Simulation summary

Calculations on cubic MoZn₁₂ (space group Im3̄) with PBEsol yield a volume per atom of 15 Å3/atom.
With PET-MAD-S 1.6 (machine-learned potential), we obtain for monoclinic Rh₂Pt₄In₇Sn (space group Pm) (+1.6% strain applied along the [100] axis) a volume per atom of 21 Å3/atom.
With r2SCAN, we obtain for orthorhombic Hf₄InAl (space group Cmmm) a volume per atom of 21 Å3/atom.
With r2SCAN, we obtain for orthorhombic NiSi₂P₃ (space group Imm2) a volume per atom of 17 Å3/atom.
Calculations on orthorhombic Cu₂SnS₂Te (space group Imm2) with PBEsol yield a volume per atom of 22 Å3/atom.
Calculations on orthorhombic MoRu₄Co₃ (space group Cmm2) (at 4.5 GPa) with PET-OMat-S (machine-learned potential) yield a volume per atom of 13 Å3/atom.
With SevenNet-l3i5 (machine-learned potential), we obtain for tetragonal ScMnGe (space group I4/mmm) a volume per atom of 17 Å3/atom.
With HSE06, we obtain for tetragonal CdSn₄S₂Te₃ (space group I4/mmm) a volume per atom of 29 Å3/atom.